DFT results

- NaTi2BrCl8 in P21/m: r2SCAN+U+rVV10 elastic shear modulus 9 GPa, Young's modulus 22 GPa
- Ta3Ir4In2Sb3 in P-43m: r2SCAN+rVV10 elastic shear modulus 69 GPa, Young's modulus 183 GPa
- MoF₄ in Fdd2, no. 43: r2SCAN+U elastic shear modulus 12 GPa, Young's modulus 31 GPa
- LiVRuSi in P4/nmm, no. 129: r2SCAN elastic shear modulus 71 GPa, Young's modulus 163 GPa
- La₄O₄TeSe in Cmmm, no. 65: r2SCAN+rVV10 elastic shear modulus 35 GPa, Young's modulus 92 GPa
- MgSb2 in P21/c: r2SCAN+rVV10 elastic shear modulus 14 GPa, Young's modulus 37 GPa
- AuAlTe2 in I-42d: r2SCAN elastic shear modulus 21 GPa, Young's modulus 55 GPa
- Mo₂Si₂O₇ in P2₁/c, no. 14: r2SCAN+U elastic shear modulus 77 GPa, Young's modulus 199 GPa
- Ta₃Ru₂ in R-3m, no. 166: r2SCAN elastic shear modulus 100 GPa, Young's modulus 265 GPa
- WTc₄Si₃ in I4/mcm, no. 140: r2SCAN elastic shear modulus 115 GPa, Young's modulus 304 GPa
- LaPt₂Si₂ in I4/mmm, no. 139: r2SCAN elastic shear modulus 44 GPa, Young's modulus 119 GPa
- K3AlO3 in C2/m: r2SCAN elastic shear modulus 17 GPa, Young's modulus 47 GPa